an adatom of Mg on free-standing monolayer 2H-MoTe2 by HSE06 (remark: not checked against measurements) => binding energy of the free neutral atom to the sheet (positive if bound) 0.14 eV
Mn interstitial within a freestanding 2H-MoSe₂ monolayer by HSE06 (remark: the same atoms are lower as another defect; not checked against measurements) => binding energy of the free neutral atom to the sheet (positive if bound) -1.11 eV